[DFT-r2SCAN] Fe7CoRh6 in R-3, (02-21) surface: surface energy γ = 2.42 J/m²
[r²SCAN+rVV10] GaRhYSb₃ in P4/nmm: V/N = 23.8 Å^3/atom
[HSEsol] InZn₂AgSe₄ in P-3m1: magnetic moment = 0.00 Bohr magnetons per atom
[DFT-r2SCAN] ZnFeZr₂ in Fm-3m: mass density = 7.13 g cm⁻³, energy above the lowest-energy combination of other phases = 90 meV/atom, energy of cohesion = 4.53 eV/atom, N(EF) = 0.53 per eV per atom
[spin-polarised G0W0 from HSE06 (with r²SCAN+U's spin-orbit coupling added)] InMoO3 in R-3, start: HSE06: SOC-corrected G₀W₀ bandgap (HSE06 starting point) = 2.33 eV, energy separation between spin-up and spin-down conduction band minima from one-shot GW on HSE06 with spin-orbit interaction = 0.00 eV, HSE06+G0W0+SOC energy of the lowest empty d level relative to the conduction band minimum = 1.27 eV
[DFT-PBEsol] GaMn₄V₃ in Im-3m, (100) face: surface energy γ = 3.05 J/m²
[r²SCAN+rVV10] HgP₂ in P-3m1, (0001) face: surface energy γ = 0.21 J/m²
[r²SCAN+rVV10] PbCdPd₂ in Fm-3m: V/N = 18.2 Å^3/atom
[DFT-r2SCAN] RhCa₂LiH₅ in P4/mmm: mass density = 3.37 g cm⁻³, energy above the lowest-energy combination of other phases = 1 meV/atom, energy of cohesion = 3.15 eV/atom, N(EF) = 0.20 per eV per atom
[DFT-r2SCAN] TiSi in Cmcm: exothermicity of the H₂ uptake reaction = 0.11 eV per molecule, first-step gravimetric H₂ capacity = 1.33 %
[r²SCAN+rVV10] Sc₂Te₃ in Fddd, (001) face: surface energy γ = 0.50 J/m²
[DD-r²SCANH with spin-orbit coupling] monoclinic GaTlSe₂: excess of the smallest direct bandgap over the fundamental bandgap at the DD-r2SCANH level = 0.09 eV
[DFT-PBEsol] ScB in R-3m: V/N = 13.4 Å^3/atom
[r²SCAN+U+rVV10] VCrF₇ in P-1: maximum local magnetic moment = 2.38 Bohr magnetons, saturation magnetisation μ_0M_s = 0.00 T, energy change from FM to the most stable non-FM ordering = -8 meV per magnetic atom
[DFT-HSE06] FeAgF₅ in C2/m: calculated minimum vertical gap between the valence and conduction bands = 3.10 eV, mass density = 4.14 g cm⁻³, energy above the lowest-energy combination of other phases = 3 meV/atom
[DFT-r2SCAN] Li6O2(O2) in P3m1: magnetic moment = 0.00 Bohr magnetons per atom
[r²SCAN+DMFT at 600 K, paramagnetic] V₁₁MnN₆H₂ in Pm: long-time μ_loc (DMFT) = 1.47 Bohr magnetons, charge gap of the paramagnetic DMFT solution = 0.0 eV
[DFT-r2SCAN] Na3Os5Pb2 in P4/nmm: mass density = 9.66 g cm⁻³, energy above the lowest-energy combination of other phases = 269 meV/atom, energy of cohesion = 4.81 eV/atom, N(EF) = 0.53 per eV per atom
[DFT-r2SCAN] Ti₃B₂ in Pnnm: ΔEf = -0.70 eV/atom
[r²SCAN+rVV10] BiBa₃As in Pnma: bulk modulus B = 27 GPa
[DFT-r2SCAN] RuGaO₃ in R32: magnetic moment = 0.00 Bohr magnetons per atom
[DFT-r2SCAN] Al₃FeRb₂ in P-1: maximum local magnetic moment = 1.64 Bohr magnetons, saturation magnetisation μ_0M_s = 0.00 T, unsigned degree of spin polarisation at EF = 0.00 %, energy change from FM to the most stable non-FM ordering = -23 meV per magnetic atom
[r²SCAN+U] TiCa₂F₆ in P-3m1 (remark: the magnetic order is undecided): magnetic moment = 0.22 Bohr magnetons per atom
[r²SCAN+rVV10] Ru₂TiP₃ in P2₁/c: ΔEf = -0.87 eV/atom